DFT results

With r2SCAN meta-GGA, we obtain for rhombohedral LiBa$_3$TaO$_6$ [R$\bar{3}$c, No. 167] a m* of holes parallel to the (001) plane of 6.4 m_0 and a c-axis hole effective mass of 2.6 m_0.
With r2SCAN meta-GGA, we obtain for tetragonal La$_2$MgZn$_4$Al$_3$ [P$\bar{4}$m2, No. 115] an imaginary part of the interband dielectric function at 0.5 eV of 51, an imaginary part of the interband dielectric function at 0.75 eV of 26, an imaginary part of the interband dielectric function at 1 eV of 22, an imaginary part of the interband dielectric function at 1.25 eV of 25, an imaginary part of the interband dielectric function at 1.5 eV of 24 and an imaginary part of the interband dielectric function at 2 eV of 25.
With r2SCAN meta-GGA, we obtain for Y2CuAl [Fm-3m] an imaginary part of the interband dielectric function at 0.5 eV of 65, an imaginary part of the interband dielectric function at 0.75 eV of 30, an imaginary part of the interband dielectric function at 1 eV of 15, an imaginary part of the interband dielectric function at 1.25 eV of 23, an imaginary part of the interband dielectric function at 1.5 eV of 22 and an imaginary part of the interband dielectric function at 2 eV of 16.
Calculations on monoclinic TlAg$_5$F$_6$ [C2/m, No. 12] with r2SCAN meta-GGA yield a DOS effective mass m$_d$* of the conduction band of 0.52 m_0, a conduction-band effective DOS at 300 K of 9.4e+18 cm^-3, an E$_{CB2}$ − E$_{CB1}$ of 2.37 eV, a hole effective mass m$_p$* of 2.1 m_0, a m*$_{DOS}$,h of 7.1 m_0 and an effective valence band density of states (300 K) of 4.7e+20 cm^-3.